ZrHfO(001) surface [#14] by r2SCAN => surface energy per unit area 2.03 J/m2
Ni5Co4 [#139] by r2SCAN => cell volume per atom 10.6 Å³/atom
strontium thioaluminate (SrAl2S4) [#70] by r2SCAN => r2SCAN electronic dielectric constant 4.25
Sr2GeO4 [Pna21], Bi on Ge's site by r²SCAN, against HSE06's band edges => acceptor ionisation energy (E_A − E_V) 2.89 eV, deepest defect level measured from the nearest band edge 2.58 eV
TiSc2O5 [#36], copper-for-titanium substitution by the study of a defect (r²SCAN, against HSE06's band edges) => defect formation energy at mid-gap under the most favorable growth conditions 1.88 eV
IrNaO2 [#166] by r2SCAN => shear elastic modulus 73 GPa, E-modulus 186 GPa
ordered MgSe0.2S0.8 [#139] by r²SCAN+rVV10 => E_f -1.65 eV atom⁻¹
AgCuCdSiS4 [I-4], (103) surface by r²SCAN+rVV10 => surface energy per unit area 0.64 J/m2
NiTa2Si2(111) surface [#12], no spin by r2SCAN => WF 4.70 eV
InMg7Pr24 [#123] by r2SCAN => density 5.87 g/cm^3, energy relative to competing phases 36 meV atom⁻¹, density of states at the Fermi energy 1.07 per eV per atom
Ba3Nb2O18P4 [#2] by HSE06 => theoretical E_gap 4.90 eV
antiperovskite AlLa3N [#221] by r2SCAN => E_f -0.88 eV atom⁻¹
K3SeI [#62] by r²SCAN+rVV10 => density 2.50 g/cm^3, energy relative to competing phases 71 meV atom⁻¹, cohesive energy 2.77 eV atom⁻¹
Mn3B(010) surface [#63] by RPBE (remark: relaxed again to an a axis 6% shorter than its try's) => E_ad of H using RPBE -0.51 eV, adsorption energy of OH calculated with the RPBE functional -0.80 eV, E_ads(H) − E_ads(OH) (RPBE) 0.29 eV
TiHf2C2 [#12] by r2SCAN => E_f -0.87 eV atom⁻¹
calcium gallate (CaGa2O4) [#14], iron-for-gallium substitution by the study of a defect (r²SCAN, against HSE06's band edges) => defect formation energy at mid-gap under the most favorable growth conditions 0.33 eV
ordered Hf0.5Ti0.5C [#166] by r2SCAN => cell volume per atom 11.3 Å³/atom
ZnNi3GdB [#191] by r2SCAN => cell volume per atom 12.8 Å³/atom
Ta3SiTe6 [#62], scheme: MBD-FI, parts: layers by HSE06+TS (on r²SCAN+rVV10's structures) => interlayer binding energy at the HSE06+TS level 30.2 meV/Å²
Ni2SrSb2(103) surface [#139], no spin by r²SCAN+rVV10 => surface energy per unit area 0.73 J/m2
W4Sn3MnCu24S32 [#121] by r2SCAN => E_f -0.45 eV atom⁻¹
Be2ZnSe3 [#9] by HSE06 => theoretical E_gap 3.51 eV
TlAsO2 [#9] by vdW-DF-cx => cell volume per atom 18.4 Å³/atom
CoZr16Si7 [#97] by r2SCAN => largest local moment 1.33 μ_B, saturation magnetization 0.00 T, absolute value of the spin polarization at E_F 0.00 %, energetic preference for ferromagnetism over the lowest-lying alternative ordering -4 meV per magnetic atom